Simulation summary

## Rb3KH4 (space group Pm-3m)
r2SCAN+D3(BJ) results
atomic volume: 25.3 Å³/atom

## CrRh2Sn (space group I4/mmm), +2% uniaxial strain along [110]
optB86b-vdW results
atomic volume: 15.1 Å³/atom